Calculated properties

- amorphous Ga-Zn-O with Ga:Zn = 5:1, Ga atom (bonded to 4 O at 1.84 to 1.89 Å), pristine, quenched model 4: HSE06 on r2SCAN geometries (remark: such values missed their lab check; a learned potential made the glass) quadrupole coupling C_Q of ⁷¹Ga 12.7 MHz